NiIr₄La₂Ge₃ (P-4m2), In_Ir (site 1 of 3), sublattice concentration 1/12 / r²SCAN+SOC / density of states within about 0.4 eV of the Fermi level 0.671 states/eV per atom
NiPtY₂C (P4/mmm), neutral V_Ni, 30-atom supercell / DFT (LDA) / density of states within about 0.4 eV of the Fermi level 0.548 states/eV per atom